Calculated properties

We ran r2SCAN on an In atom (with a share of the trapped electrons; neighbours O at 2.13 and 2.19 Å; nearest metal Zn at 3.25 Å; 3.08 Å from the defect) at an O vacancy holding one H (charge -1; as H on metal; the missing O was bonded to 2 In and 1 Ga; nearest metals Ga at 1.9 Å, In at 2.0 Å, In at 3.1 Å, Zn at 3.1 Å and In at 3.8 Å) in reduced-density amorphous InGaZnO₄ (ρ = 4.75 g cm⁻³) (remark: a learned potential made the glass; it may ionize in a larger cell; metals trap two of the electrons, and in HSE06 such forms are almost never as stable as charge +1) and found that its change in atomic-sphere s occupancy Δn_s (same atom, with the defect minus without) is 0.34.